[LDA] IrO2 [Pa-3]: density = 13.24 g/cm³, mean distance to the nearest neighbour = 1.975 Å, lattice constant a = 4.827 Å, mean distance from the Ir site to its 6 nearest neighbours = 1.975 Å; vs measured: IrO2 (tetragonal, P42/mnm): density 11.7 g/cm³ (298 K)